* bixbyite yttrium oxide, Si_{Y}–H_{i}, charge 0, C3 symmetry, local vibrational mode: the highest of 4, mainly a stretch of Si-H: DFT-r2SCAN (remark: the structure may be metastable in r2SCAN) anharmonic fundamental wavenumber without mode coupling 2261 1/cm, ν_anh(0→2) 4440 1/cm, anharmonically corrected fundamental band position after H-to-D exchange 1643 1/cm, ν(H)/ν(D) (anharmonic) 1.376, anharmonic frequency shift relative to the harmonic value -3.5 %